Simulation summary

GGA-PBEsol gives NbOI2-structured monolayer NbOBr2 (at +2% strain along the metal-oxygen chain axis with the other axis held, uniform polarization reversal at fixed lattice) (remark: not checked against measurements) a ΔE_sw of 63.85 meV per 8-atom cell.